Compound, Case, Method, Remark, net Si gain per ALD cycle at a substrate temperature of 400 °C [atoms/nm²], net Ti gain per ALD cycle at a substrate temperature of 400 °C [atoms/nm²]
"TiSi2 deposited by thermal ALD (TiCl4 pulse, then SiH3CH3 pulse) on Si/Ti-terminated C54-TiSi2(131) (axes a < b < c)", "doses: 10 Pa for 2 s then 100 Pa for 10 s, with 5 s purges", a mean-field microkinetic model on rev-vdW-DF2 (worse than guessing on published processes), "this model missed its lab check; some by-products' volatility is assumed; saturation is unsure, as dense layers rebuild the surface; no growth of TiSi2, with solid C favoured; that may be false, as this functional puts deposition too far uphill", 0.00, 0.00